Relaxed structures from a DFT study of interstitial O near the interface of amorphous ZrO2 on amorphous Al2O3

They can include metastable forms and reference structures, such as a clean host or a free molecule. Learned potentials proposed many of the starting structures, and made any amorphous part.

A periodic cell (Al52O159Zr40, charge -2), relaxed in HSE06:
251
Lattice="11 0 0 0 11 0 0 0 23.5601" pbc="T T T"
O 0.744 4.487 0.127
Al 3.3 7.061 0.088
Zr 0.063 6.546 0.166
Zr 4.674 2.35 0.429
Zr 1.189 9.432 0.4
O 9.699 3.098 0.527
O 3.754 5.333 0.519
O 2.368 0.136 0.556
O 7.247 7.254 0.576
Zr 8.21 1.806 0.821
Zr 4.618 9.96 0.77
O 10.183 8.284 1.087
Zr 8.123 8.939 1.07
O 1.725 7.481 1.268
O 4.455 7.675 1.357
O 8.65 10.967 1.474
O 7.507 4.968 1.582
O 0.942 1.918 1.682
O 6.368 9.854 1.679
Zr 5.396 5.796 1.886
O 4.377 1.157 1.964
O 5.082 3.713 2.023
O 10.3 5.839 2.097
Zr 0.071 3.781 2.158
O 0.925 9.718 2.439
O 3.48 9.829 2.49
O 7.006 1.645 2.566
Zr 2.23 0.54 2.723
O 1.649 4.306 3.117
Zr 3.037 7.953 3.144
Zr 10.731 7.997 3.085
O 8.519 8.941 3.124
Zr 8.324 5.314 3.379
O 3.971 6.149 3.359
O 6.696 6.66 3.381
Zr 7.431 10.801 3.396
O 9.527 3.565 3.538
Zr 5.233 2.397 3.588
O 1.341 7.041 3.891
O 3.375 1.55 4.122
O 9.083 0.678 4.222
O 7 3.929 4.234
O 1.067 0.683 4.444
O 9.431 6.921 4.377
O 6.136 9.574 4.452
Zr 2.707 5.029 4.614
O 4.451 3.927 4.702
Zr 7.508 7.955 4.863
Zr 8.375 2.473 5.005
O 3.506 8.498 5.016
O 10.954 8.92 4.973
O 6.527 1.427 5.073
Zr 10.459 10.806 5.508
O 1.895 3.399 5.671
O 8.566 9.575 5.692
O 7.531 5.998 5.752
Zr 2.365 1.386 5.944
Zr 5.851 4.754 6.018
Zr 10.925 7.138 6.105
Zr 4.805 9.445 6.129
O 1.635 5.928 6.18
O 4.181 0.403 6.298
O 10.058 1.919 6.254
O 10.243 5.157 6.286
O 4.186 5.93 6.463
O 6.531 8.34 6.639
O 7.782 3.459 6.685
O 1.307 10.861 6.782
O 4.923 3.237 7.212
Zr 0.779 4.116 7.213
Zr 5.733 1.386 7.531
Zr 8.53 5.223 7.516
O 1.142 8.089 7.46
O 7.789 0.819 7.644
Zr 7.832 9.722 7.567
O 9.941 10.469 7.569
Zr 2.895 6.887 7.73
O 9.453 7.269 7.658
O 1.557 2.304 7.913
O 3.795 8.719 7.932
O 6.451 5.231 7.998
O 5.84 10.34 7.954
Zr 9.589 1.614 8.236
O 10.042 3.728 8.409
O 1.562 5.434 8.547
Zr 0.739 9.874 8.458
O 3.961 0.96 8.855
Zr 5.135 4.166 9.079
O 6.138 2.355 9.308
O 10.987 0.714 9.521
O 8.603 5.568 9.538
O 4.133 6.016 9.464
O 8.379 9.253 9.464
Zr 4.309 10.024 9.543
O 3.221 3.622 9.744
Zr 2.256 1.758 9.772
O 2.19 10.407 9.801
Zr 9.471 7.421 9.904
O 0.072 8.674 10.018
O 8.958 2.181 10.09
O 5.765 8.492 10.178
O 2.333 7.381 10.251
Zr 2.173 5.309 10.485
O 0.827 3.749 10.637
Zr 9.593 4.06 10.616
O 5.782 10.933 10.716
O 5.575 4.006 11.122
O 10.599 6.054 11.089
Zr 4.465 7.273 11.111
Zr 7.277 9.614 11.168
Zr 5.635 1.86 11.284
O 3.692 1.606 11.439
O 3.653 9.106 11.444
Zr 10.142 0.871 11.477
O 8.444 7.827 11.558
Zr 1.534 8.943 11.567
O 1.272 1.459 11.702
O 8.151 0.385 11.894
O 8.21 4.443 12.116
O 10.158 2.751 12.24
O 3.245 5.886 12.213
O 6.164 6.573 12.202
O 10.91 10.111 12.225
Al 0.859 3.171 12.343
Al 6.502 4.836 12.303
Al 2.719 1.227 12.893
Al 10.759 6.265 12.859
O 1.129 7.422 12.94
O 6.379 2.066 13.086
Al 7.577 7.336 13.108
O 7.053 9.099 13.123
O 0.666 4.773 13.202
O 2.076 10.474 13.265
Al 8.007 1.317 13.556
O 2.131 2.854 13.557
O 9.101 6.285 13.668
O 9.785 0.732 13.812
Al 2.719 6.559 13.829
O 4.156 0.675 13.87
Al 0.282 10.612 14.043
Al 8.373 4.549 14.146
O 6.605 4.716 14.053
O 3.486 8.159 14.09
Al 3.499 9.987 14.317
O 8.601 2.812 14.447
O 7.042 0.388 14.738
O 4.33 5.916 14.721
Al 5.492 1.415 14.829
Al 1.421 4.038 14.823
Al 6.873 9.624 14.812
O 6.808 7.424 14.905
O 0.76 1.112 15.142
Al 10.14 2.047 15.109
O 0.054 9.327 15.142
Al 4.873 7.582 15.189
O 5.14 9.477 15.226
Al 5.38 4.657 15.338
O 1.828 5.789 15.263
O 10.729 3.802 15.459
O 5.134 2.973 15.603
O 8.214 9.236 15.93
O 2.871 10.594 15.864
O 8.316 5.237 15.994
Al 2.186 1.234 16.179
O 2.228 3.138 16.157
Al 8.177 7.321 16.158
O 9.932 7.038 16.435
O 5.119 0.757 16.526
O 9.438 1.226 16.526
Al 10.053 5.04 16.639
Al 10.967 8.494 16.619
O 4.427 7.601 16.88
Al 4.329 10.179 16.909
Al 8.915 10.54 16.881
Al 1.918 6.176 17.002
O 5.835 5.098 17.058
O 1.502 7.855 17.383
Al 7.492 4.567 17.526
Al 5.312 2.051 17.695
O 0.457 5.351 17.681
O 7.39 7.324 17.746
O 10.29 9.809 17.737
O 2.717 1.511 17.838
Al 8.527 1.962 17.842
O 6.962 2.812 17.76
O 9.253 3.849 17.838
Al 2.584 3.345 17.882
O 5.648 9.576 17.944
O 3.052 5.263 17.982
O 7.835 0.249 18.088
Al 5.7 7.85 18.05
O 3.111 9.997 18.309
Al 4.801 5.163 18.519
O 4.299 3.342 18.584
Al 2.202 8.646 18.837
O 5.093 0.904 19.139
Al 6.557 10.548 19.101
O 1.325 3.429 19.188
O 7.792 5.225 19.205
Al 3.139 0.475 19.33
O 5.305 6.701 19.34
Al 0.442 4.924 19.409
Al 10.793 10.416 19.363
O 9.206 2.053 19.458
Al 7.938 7.089 19.506
O 1.044 0.586 19.611
Al 8.835 3.85 19.764
O 9.607 7.267 19.806
O 0.751 9.017 19.775
O 7.178 8.968 19.804
O 1.12 6.317 20.193
O 3.067 7.936 20.191
Al 1.201 2.123 20.396
O 5.389 4.535 20.383
O 2.947 1.901 20.499
Al 4.01 3.32 20.492
Al 0.017 7.676 20.62
O 9.578 10.751 20.575
O 10.302 4.323 20.666
O 6.84 0.356 20.761
Al 8.37 1.274 20.82
O 3.873 10.487 20.817
Al 2.706 6.355 21.024
O 7.914 3.113 21.119
Al 5.719 6.128 21.159
O 7.242 7.019 21.234
Al 5.145 0.659 21.291
O 2.938 4.543 21.27
Al 4.001 8.828 21.477
Al 7.118 8.779 21.549
O 5.058 2.463 21.653
Al 6.444 3.545 21.873
O 4.28 6.886 21.937
O 0.508 2.396 22.041
O 0.143 8.113 22.348
O 5.577 9.124 22.313
Al 9.632 10.588 22.31
Al 10.379 3.829 22.532
O 8.723 1.07 22.552
O 6.38 5.126 22.629
O 8.433 9.332 22.62
O 1.937 6.313 22.658
O 9.453 5.479 22.923
O 5.015 0.505 23.107
Al 2.491 4.518 23.072
O 3.053 8.855 23.064
O 0.145 10.934 23.099
O 2.772 2.764 23.413
Al 1.308 1.511 23.496
O 6.66 2.698 23.5
Al 7.792 5.72 23.515

A periodic cell (Al104O317Zr80, charge +2), relaxed in HSE06:
501
Lattice="11 11 0 -11 11 0 0 0 23.5601" pbc="T T T"
Al -3.24 16.71 0.012
Al 3.29 7.096 0.063
O 0.721 4.468 0.161
Zr 0.054 6.526 0.192
O 0.711 15.5 0.172
Zr 0.02 17.538 0.214
Al 3.233 18.12 0.216
O -3.846 7.275 0.447
Zr 1.125 9.443 0.387
Zr 4.613 13.22 0.409
Zr 1.076 20.461 0.391
O 3.749 5.36 0.518
O 7.167 7.263 0.544
Zr -6.376 13.231 0.451
O -1.397 14.073 0.536
O -1.422 3.107 0.6
O -8.69 11.108 0.599
O 2.3 11.134 0.584
O 3.744 16.398 0.582
Zr -2.898 12.796 0.832
Zr 8.101 12.802 0.822
O 8.819 10.926 0.922
Zr 8.036 8.953 1.032
O -0.887 8.264 1.065
Zr -2.938 8.913 1.061
Zr -6.522 9.973 1.145
Zr 4.519 9.963 1.057
O -0.915 19.27 1.07
O 1.693 7.516 1.23
O 1.672 18.549 1.311
O 4.403 7.735 1.403
O -2.432 10.94 1.402
O -6.631 7.737 1.518
O 0.868 1.94 1.634
O -3.602 5.001 1.601
O -3.597 15.968 1.619
O 0.866 12.934 1.69
O -4.685 9.764 1.792
O 6.376 9.906 1.773
Zr 5.322 5.75 1.897
Zr -5.685 5.748 1.963
O -6.696 12.041 2.011
O 4.354 12.038 1.982
O -6.028 14.625 2.017
O 4.991 14.623 2.013
O -0.77 5.832 2.108
O -0.803 16.82 2.118
Zr 0.029 3.79 2.194
Zr 0.004 14.795 2.19
O 0.793 9.767 2.392
O 0.713 20.837 2.379
O 6.994 12.515 2.557
O -4.075 12.582 2.584
O 3.347 9.834 2.683
O -7.707 9.838 2.778
Zr -8.934 11.594 2.756
Zr 2.086 11.56 2.761
O 1.611 4.304 3.135
Zr -0.366 8.051 3.08
O -2.499 8.933 3.114
O 8.493 9.027 3.1
O 1.586 15.33 3.136
Zr -0.417 19.128 3.081
Zr 2.972 7.909 3.251
Zr 2.95 18.899 3.325
Zr -2.713 5.333 3.398
O 3.917 6.115 3.366
O -4.359 6.685 3.388
O 6.638 6.682 3.396
Zr -2.717 16.324 3.399
O 3.9 17.092 3.424
Zr -3.578 10.762 3.452
O -1.5 3.614 3.591
Zr 7.345 10.745 3.648
Zr 5.196 13.325 3.563
Zr -5.829 13.359 3.617
O -1.522 14.587 3.58
O 1.247 7.079 3.891
O 1.174 18.165 3.959
O 9.083 11.746 4.129
O 3.311 12.538 4.113
O -7.718 12.592 4.119
O -1.943 11.722 4.197
O -4.053 14.914 4.229
O 6.95 14.89 4.189
O -1.616 6.941 4.387
O -1.652 17.97 4.375
O 5.98 9.483 4.471
O -4.937 9.56 4.473
O -10.026 11.749 4.464
O 0.989 11.703 4.463
Zr 2.686 4.975 4.649
O 4.443 14.824 4.715
O -6.578 14.9 4.713
Zr 2.711 15.892 4.661
Zr -3.537 7.937 4.879
Zr 7.438 7.91 4.875
O -0.116 8.951 4.976
Zr -2.655 13.492 5.028
Zr 8.366 13.492 4.984
O -0.199 19.985 4.999
O 3.43 8.375 5.149
O 6.526 12.347 5.066
O -4.52 12.443 5.15
O -7.54 8.317 5.217
Zr -0.606 10.832 5.525
Zr 10.38 10.87 5.503
O -2.53 9.661 5.646
O 8.341 9.784 5.583
O 1.836 3.394 5.689
O -3.476 5.959 5.69
O 1.818 14.345 5.682
O -3.484 16.974 5.72
Zr -8.667 12.392 5.967
Zr 2.34 12.365 5.965
Zr -5.162 15.737 6.007
Zr 5.866 15.695 5.99
Zr -0.062 18.14 6.034
Zr -0.097 7.151 6.083
O 1.629 16.894 6.134
O 1.603 5.929 6.165
Zr -6.207 9.442 6.159
Zr 4.753 9.409 6.188
O -1.016 1.923 6.271
O -0.782 5.173 6.3
O -6.854 11.399 6.277
O 4.152 11.386 6.318
O -0.985 12.923 6.281
O -0.771 16.187 6.309
O 4.157 5.889 6.465
O 4.172 16.823 6.458
O -3.277 3.465 6.662
O -4.478 8.312 6.657
O 6.518 8.303 6.664
O -3.247 14.479 6.702
O -9.729 10.869 6.768
O 1.28 10.855 6.776
Zr 0.745 4.128 7.231
O 4.91 14.229 7.213
O -6.111 14.251 7.202
Zr 0.758 15.122 7.238
Zr -5.26 12.404 7.45
O 1.125 19.079 7.416
Zr -2.486 5.236 7.52
O 1.103 8.093 7.457
O 9.895 10.444 7.54
Zr 5.718 12.384 7.528
Zr -2.484 16.263 7.524
O -1.601 7.296 7.643
Zr -3.185 9.717 7.57
Zr 7.806 9.706 7.567
O -1.085 10.463 7.579
Zr 2.91 17.894 7.626
O -1.615 18.332 7.626
Zr 2.867 6.893 7.685
O -3.228 11.818 7.665
O 7.752 11.811 7.703
O 1.55 2.308 7.921
O -5.177 10.349 7.909
O 1.585 13.31 7.935
O -4.547 5.27 7.963
O -7.201 8.715 7.971
O 3.768 8.716 7.984
O 5.819 10.321 7.951
O -4.56 16.271 7.985
Zr -1.463 1.608 8.26
Zr -1.449 12.624 8.262
O -1.001 3.725 8.405
O -0.96 14.735 8.425
Zr 0.722 20.862 8.424
O 1.564 5.441 8.541
Zr 0.729 9.883 8.452
O 1.593 16.46 8.525
O -7.01 11.987 8.843
O 4.017 11.994 8.914
Zr -5.884 15.212 9.04
Zr 5.128 15.231 9.038
O -4.839 13.409 9.233
O 6.174 13.42 9.26
O 4.105 6.043 9.445
O 4.122 17.064 9.444
O -0.049 0.687 9.506
O -2.628 9.266 9.473
O 8.38 9.279 9.477
Zr -6.677 10.04 9.533
O -0.014 11.735 9.527
O -2.373 16.595 9.546
O -2.39 5.581 9.551
Zr 4.32 10.034 9.561
Zr -8.702 12.765 9.741
O 3.22 3.633 9.784
O -8.808 10.413 9.769
O 2.193 10.43 9.804
Zr 2.27 12.793 9.789
O 3.246 14.643 9.757
Zr -1.542 7.451 9.898
Zr -1.53 18.457 9.898
O 0.052 8.72 10.034
O 0.071 19.705 10.027
O -2.038 2.198 10.13
O -2.044 13.205 10.13
O -5.215 8.518 10.186
O 5.785 8.516 10.18
O 2.29 7.399 10.262
O 2.308 18.404 10.312
Zr 2.148 5.342 10.483
Zr 2.182 16.344 10.469
O 0.791 3.772 10.616
Zr -1.394 4.075 10.615
O -5.139 10.97 10.646
Zr -1.379 15.087 10.627
O 5.826 10.962 10.714
O 0.853 14.768 10.655
O -0.387 6.105 11.082
Zr -6.514 7.292 11.091
Zr 4.495 7.272 11.072
Zr -5.334 12.893 11.129
Zr 5.617 12.901 11.136
O -5.383 15.044 11.079
O 5.616 15.056 11.08
O -0.375 17.091 11.104
Zr -3.702 9.635 11.184
Zr 7.298 9.629 11.182
Zr -0.799 0.858 11.448
O -7.328 9.139 11.437
O 3.663 9.109 11.436
O -7.247 12.557 11.416
Zr 1.559 8.971 11.527
Zr -0.798 11.888 11.47
O 3.704 12.633 11.459
Zr 1.574 19.957 11.54
O -2.546 7.871 11.589
O -2.546 18.864 11.575
O 1.318 1.456 11.682
O 1.3 12.476 11.746
O 8.244 11.344 11.92
O -2.763 11.356 11.936
O -2.741 15.49 12.148
O -2.738 4.487 12.162
O 3.259 5.954 12.196
O -4.822 6.577 12.217
O 6.178 6.576 12.209
O 3.267 16.936 12.213
O -0.8 2.723 12.275
Al 0.895 3.183 12.308
Al -4.468 4.847 12.293
O -0.019 10.143 12.287
O -0.804 13.768 12.259
Al -4.463 15.843 12.291
O -0.022 21.134 12.289
Al 0.898 14.217 12.376
Al -0.236 6.331 12.839
Al -8.248 12.239 12.861
Al 2.739 12.254 12.919
O 6.493 13.112 12.944
Al -0.213 17.31 12.869
O 1.134 7.501 12.979
O -4.508 13.121 12.959
O 1.149 18.49 13.013
O 0.693 4.832 13.145
Al -3.442 7.376 13.11
Al -3.424 18.363 13.102
O -4.034 9.124 13.158
O 7.004 9.116 13.158
O 0.696 15.821 13.239
O 2.252 2.951 13.442
O -8.864 10.491 13.405
O 2.132 10.514 13.419
Al 8.12 12.323 13.515
Al -2.868 12.352 13.529
O 2.219 13.923 13.559
O -1.885 6.358 13.703
O -1.884 17.351 13.693
Al 2.735 6.676 13.758
O -6.763 11.698 13.846
O 4.271 11.677 13.808
Al 2.746 17.623 13.806
O 9.803 11.721 13.88
O -1.155 11.772 13.853
Al -10.664 10.687 14.049
O -4.379 4.62 14.058
Al -2.585 4.561 14.119
O 3.568 8.234 14.126
Al 0.342 10.696 14.059
O -4.37 15.648 14.059
Al -2.58 15.582 14.147
O -7.429 8.216 14.162
O -2.353 2.825 14.45
Al 3.609 10.059 14.423
Al -5.355 12.545 14.425
Al 5.653 12.534 14.409
Al -7.415 10.058 14.457
O -2.33 13.848 14.456
Al 1.515 4.205 14.7
O 4.392 5.892 14.664
O -3.956 11.465 14.722
O 7.036 11.452 14.723
O 4.4 16.868 14.688
Al -4.138 9.689 14.841
Al 6.877 9.671 14.84
O 0.888 1.276 14.942
O -4.218 7.367 14.91
O 6.788 7.38 14.913
Al 1.531 15.125 14.857
Al -0.764 2.141 15.03
O 0.865 12.209 15.099
Al -0.76 13.146 15.098
O 1.93 5.946 15.199
Al -6.088 7.538 15.192
Al 4.914 7.559 15.155
Al -5.609 15.622 15.305
Al 5.403 15.598 15.322
O 1.966 16.876 15.271
O -0.169 3.873 15.419
O 5.193 9.495 15.435
O -0.157 9.642 15.396
O -0.139 20.696 15.449
O -5.818 9.538 15.471
O -0.154 14.855 15.518
O -5.777 13.827 15.578
O 5.289 13.772 15.636
O -2.742 9.186 15.819
O 8.24 9.217 15.875
O 2.423 3.381 15.982
O -2.556 5.224 15.959
O -7.923 10.909 15.983
O 3.134 10.864 15.955
Al -8.733 12.537 15.986
O -2.554 16.242 15.978
Al -2.773 7.322 16.065
Al -2.783 18.334 16.091
Al 2.204 12.373 16.218
O 2.411 14.215 16.166
O -0.988 7.058 16.438
O -1.008 18.116 16.397
Al -1.666 10.439 16.539
O -1.356 12.234 16.499
O 9.727 12.269 16.509
Al -0.736 5.184 16.573
Al 9.365 10.455 16.554
Al -0.738 16.224 16.63
Al 0.066 8.465 16.687
Al 0.072 19.479 16.73
O 4.227 7.322 16.821
Al 2.468 6.346 16.903
O -6.69 7.389 16.86
Al 2.296 17.305 17.015
O -5.172 15.882 17.067
O 5.864 15.897 17.057
Al 4.335 10.319 17.199
Al -6.636 10.374 17.188
O 1.595 7.867 17.384
Al 5.571 13.364 17.408
Al -5.476 13.461 17.363
O 1.655 18.988 17.421
Al -3.375 4.706 17.476
O 0.838 5.291 17.48
O -5.697 11.786 17.463
O -3.722 13.893 17.518
Al -3.369 15.713 17.509
O 5.419 11.663 17.626
O 7.323 13.873 17.645
O 0.74 16.563 17.551
Al 2.019 3.728 17.747
O -3.641 7.199 17.652
Al -2.481 12.688 17.744
O -8.819 12.858 17.695
O -3.681 18.126 17.651
O -0.648 9.703 17.814
O -2.973 11.004 17.803
Al 8.648 12.724 17.782
O 8.102 11.074 17.878
O 2.52 12.552 17.924
O -0.676 20.683 17.856
O 3.189 5.142 18.04
Al 5.566 7.564 17.98
Al -5.393 7.656 17.999
Al 2.56 14.396 17.957
O -1.423 4.41 18.116
O 5.492 9.284 18.138
O -1.382 15.437 18.142
O 3.203 16.182 18.07
O -5.491 9.385 18.246
O 2.936 10.068 18.377
O -8.092 10.234 18.476
O 4.427 14.16 18.574
Al 4.898 15.985 18.634
Al 4.881 4.916 18.651
O -6.49 14.118 18.7
Al 6.782 10.326 18.777
Al 2.106 8.656 18.895
Al -4.091 10.261 18.896
Al -8.835 11.731 18.948
Al 2.114 19.747 18.971
O 1.182 14.559 19.125
O 1.007 3.532 19.236
Al 0.046 5.118 19.233
O -3.426 5.186 19.211
Al 0.182 16.062 19.217
O 5.232 6.536 19.338
O -5.704 6.605 19.345
O -1.87 13.102 19.316
O -3.384 16.149 19.252
O -1.68 2.105 19.402
Al -2.964 6.995 19.411
Al -0.326 10.39 19.424
Al 2.644 11.513 19.438
Al -3 18.015 19.433
Al -0.492 21.33 19.498
O 0.55 0.766 19.578
O -1.217 6.75 19.648
O 7.611 8.919 19.591
O -3.262 8.873 19.665
O 0.828 11.656 19.707
O -1.281 17.95 19.703
Al -2.331 3.888 19.755
Al -2.179 14.887 19.782
O 0.64 8.978 19.85
O 0.655 20.067 19.93
Al 0.077 2.413 20.25
O 1.118 6.201 20.165
O 3.005 7.897 20.171
O -7.958 8.006 20.248
O 1.133 17.287 20.179
O -4.249 11.439 20.288
O 6.619 11.4 20.264
O -8.066 12.623 20.306
Al 0.959 13.329 20.387
O 5.267 15.457 20.444
O 2.71 13.005 20.462
Al -6.952 14.156 20.508
O -5.629 15.432 20.521
Al 0.03 7.529 20.626
O -1.537 10.837 20.597
Al 3.917 14.229 20.6
O 9.365 10.815 20.707
Al 8.17 12.238 20.691
Al -2.704 12.328 20.719
O -0.717 15.246 20.747
Al 0.005 18.58 20.658
O -0.877 4.112 20.774
O 3.671 10.621 20.75
O 7.584 13.968 20.78
Al 2.71 6.245 20.982
O -7.148 10.71 21.036
Al 2.685 17.321 21.05
Al -5.25 6.077 21.137
O -3.717 6.985 21.11
O -3.15 14.076 21.077
O -3.786 18.038 21.103
Al 5.726 6.096 21.178
O 2.972 4.418 21.272
Al 7.211 8.78 21.305
O -8.159 11.641 21.322
Al -3.704 8.704 21.374
Al 3.914 8.861 21.384
Al 5.2 11.26 21.433
O 2.932 15.532 21.373
Al -6.964 8.721 21.539
O -5.31 9.384 21.605
Al -5.51 11.315 21.583
O -5.929 13.197 21.63
O 4.983 13.231 21.627
O 5.6 9.366 21.663
Al 6.319 14.44 21.828
O -6.643 6.925 21.941
O 4.295 6.918 21.92
Al -4.618 14.504 21.87
O 0.338 2.383 22.064
O 0.418 13.395 22.108
O 0.068 8.012 22.322
Al -1.497 10.666 22.349
O 8.43 12.246 22.427
O 0.094 19.039 22.37
O -4.539 5.062 22.509
O -2.593 12.026 22.5
O 1.951 6.271 22.63
O -2.6 9.314 22.589
O 8.304 9.322 22.556
Al 9.376 10.759 22.583
Al -0.672 14.846 22.572
O -4.575 16.12 22.602
Al -0.687 3.824 22.65
O 1.959 17.351 22.707
O -1.582 5.472 22.957
O 3.098 8.902 23.048
O -10.906 10.95 23.016
O -1.585 16.491 22.966
Al 2.484 4.488 23.067
O -7.831 8.897 23.128
O 0.042 10.937 23.103
Al 2.472 15.541 23.144
O 5.063 11.33 23.216
O -5.786 11.327 23.329
Al 1.235 1.483 23.441
O -8.25 13.716 23.383
Al -3.256 5.698 23.535
Al 1.242 12.524 23.512
O -4.449 13.731 23.526
O 6.544 13.721 23.495
O 2.742 13.769 23.457
